Computed values

- gaseous WCl5(AsH3)⁺, singlet, cation of: (arsine)pentachlorotungsten: ωB97X-D3(BJ) zero-point energy 0.906 eV
- ZnInGaO4 (space group R3m), Sc incorporated on the In sublattice, ordered model, neutral, averaged over directions: r²SCAN + T-matrix and Boltzmann transport (remark: this method missed its lab check; the real, disordered material conducts heat much less well) 300 K lattice thermal conductivity at a defect density of 1E17 cm-3 24.8 W/(m K), 300 K lattice thermal conductivity at a defect density of 1E18 cm-3 24.7 W/(m K), phononic thermal conductivity at 300 K with 1 × 10¹⁹ defects per cubic centimetre 24.6 W/(m K), k_ph (300 K, defect conc. 1e20 cm⁻³) 23.5 W/(m K), lattice thermal conductivity (LTC) with 1 × 10^21 defects/cm^3 at T = 300 K 18.3 W/(m K)
- H2O2/TiN(111) (Ti-terminated, clean), coverage 1.08 per nm², reacted: split into 2 × OH (on Ti), 1 O-O bond opened: RPBE (remark: the slab's magnetism is unchecked) min. d(O–Ti), adsorbate O to surface Ti 2.15 Å
- perovskite phase of SrHfO3, (110) film at 0% biaxial strain, space group P-1, pseudocubic axes a ≤ b: LDA (remark: the same calculation in r2SCAN+rVV10 missed its lab check; r2SCAN+rVV10 missed a lab check of how strain shifts anatase's soft mode) soft-mode frequency ω_s in the a direction 129 1/cm, soft-mode frequency ω_s in the b direction 190 1/cm, soft TO mode frequency for E ∥ c 190 1/cm, fraction of the a-axis ionic permittivity due to the soft mode 0.24, soft-mode dielectric strength normalised to the sum over all polar phonons (E ∥ b) 0.20, ratio of the soft-mode dielectric strength to the ionic permittivity along c 0.20
- one Co atom on a free-standing pristine SnS2 monolayer with the octahedral 1T structure: RPBE on r²SCAN+rVV10 geometries (remark: not checked against measurements) permeation barrier across the sheet, referenced to the landing site 2.08 eV
- alpha-Al2O3, F incorporated on the O sublattice next to N incorporated on the O sublattice, in its lowest form at each charge: HSE06 (remark: the pair may not be bound; not checked against measurements) formation energy relative to the unstrained crystal at -1.5% hydrostatic volume strain, charge +2, Fermi energy at the valence band edge 149 meV, formation energy relative to the unstrained crystal at +1.5% hydrostatic volume strain, charge +2, Fermi energy at the valence band edge -151 meV, formation enthalpy change of the defect in charge state +2 with -2% equibiaxial strain in the (001) plane, Fermi energy at the valence-band edge 497 meV, formation enthalpy change of the defect in charge state +2 with +2% equibiaxial strain in the (001) plane, Fermi energy at the valence-band edge -100 meV, formation energy at -1% strain under [100] uniaxial stress relative to the unstrained crystal, charge state +2, energetically most favourable orientation, Fermi level at the valence band maximum 73 meV, formation energy at +1% strain under [100] uniaxial stress relative to the unstrained crystal, charge state +2, energetically most favourable orientation, Fermi level at the valence band maximum -24 meV
- the aqueous cleavage of the Si-F bond of Si(OSiH3)3-F (a cluster model of fluorinated SiO2) by NH3, 3 further explicit waters, etchant at 1 mol/L, associative path: LC-ωPBE-D3(BJ)/SMD//B3LYP-D4 (remark: this method missed its lab check) relative Gibbs energy of the pre-reactive complex (25 °C, separated reactants as zero) 36.1 kJ/mol, relative Gibbs energy of TS1 (Si-N formation, 25 °C, separated reactants taken as zero) 58.2 kJ/mol, ΔG of the adduct intermediate with respect to the separate reactants at 25 °C 26.7 kJ/mol, G(TS2) − G(separated reactants) for the Si–F bond-breaking step at 25 °C 89.2 kJ/mol, G_rel of the product complex (25 °C, reference: infinitely separated reactants) 60.1 kJ/mol
- solid Hf(C5H5)2(CH3Se)2 (CH3Se has SMILES C[Se-]), molecular crystal, space group P41212, 4 formula units per primitive cell: rev-vdW-DF2 (remark: this method missed its lab check on differences between like compounds; melting and decomposition are ignored; this method overstates metal-organics' vapor pressures, on average over tenfold; this functional's sublimation energies depend on the pseudopotentials) log₁₀[p_vap(25 °C)/Pa] -5.7, log₁₀[p_vap(150 °C)/Pa] 0.6, log₁₀[p_vap(200 °C)/Pa] 2.2, log₁₀[p_vap(250 °C)/Pa] 3.5, sublimation temperature at 1 Torr vapor pressure 470 K